WCo3Al2 in P4/mmm
functional: LDA (VWN)
DOS near E_F (about ±0.2 eV): 0.465 states/eV per atom

Ta2NbWC2 in P3m1, neutral Ta vacancy (V_Ta) (site 1 of 2), 24 atoms/cell
functional: PBEsol
DOS near E_F (about ±0.4 eV): 0.394 states/eV per atom

Ba3TcO6 in C2/m
functional: PBEsol
remark: without LO-TO splitting
highest-frequency Γ mode without LO–TO splitting: 721 cm^-1

Sr2Pd4ZnSi3 in P-4m2
functional: HSE06
DOS near E_F (about ±0.4 eV): 0.414 states/eV per atom

YIrBi in P-62m
functional: r2SCAN
a-axis length: 7.612 angstrom
c-axis lattice parameter: 4.017 angstrom
density ρ: 12.11 g/cm^3
average nearest-neighbour interatomic distance: 2.896 angstrom
minimum atomic pair distance r_min: 2.824 angstrom

ordered Sn0.5Ge0.5In2Se4 in R3m, neutral antisite In on the Se sublattice (In_Se) (next to 1 Ge and 3 In), 28 atoms/cell
functional: HSE06
DOS near E_F (about ±0.4 eV): 0.162 states/eV per atom

TiSn3S4Se4 in Pm, Sb-on-Sn substitution (Sb_Sn) (site 3 of 3), 1 out of 6
functional: r2SCAN+D3(BJ)
theoretical gap between the highest occupied and lowest unoccupied levels: 0.000 eV

ordered In0.5Al0.5P0.25As0.75 in P-4m2
functional: r2SCANh
theoretical max. energy gap near E_F: 1.845 eV
theoretical gap between the highest occupied and lowest unoccupied levels: 1.845 eV

Ga3Al3As4Sb2 in Pmm2, neutral Ga-on-Sb antisite (site 2 of 2), 24-atom cell
functional: HSE06
theoretical max. energy gap near E_F: 0.293 eV
theoretical gap between the highest occupied and lowest unoccupied levels: 0.000 eV
cell spin magnetic moment: 0.000 μB
maximum local spin moment: 0.000 μB

FrZnAs in P-6m2, In-on-Zn substitution (In_Zn), 1 out of 12
functional: PBEsol
ΔE_sub: 0.67 eV

Ca2Ni4CuGe3 in P-4m2, neutral Ni vacancy (V_Ni) (site 1 of 3), 30-atom supercell, referenced to the pure elements
functional: HSE06
remark: doubtful: it includes the strain energy of another functional's geometry
defect formation energy: 0.83 eV

(100) CaPt2AlGe surface in P4/nmm, film 4.1 angstroms in thickness
functional: PBEsol
surface formation energy: 1.14 J/m²

(10-10) Ba2MgF6 surface in P-3m1, film 5.0 angstroms in thickness
functional: vdW-DF2
remark: doubtful: it includes the strain energy of another functional's geometry
surface formation energy: 0.80 J/m²

Fe5O8 in C2/m
functional: r2SCAN
V/N: 9.9 Å3/atom

TiTa6W in Pm-3
functional: r2SCAN
a-axis length: 5.232 angstrom

CsCl-type iron monosilicide, Ag-on-Fe substitution (Ag_Fe), with 6.25% silver
functional: HSE06
remark: doubtful
DOS near E_F (about ±0.4 eV): 0.181 states/eV per atom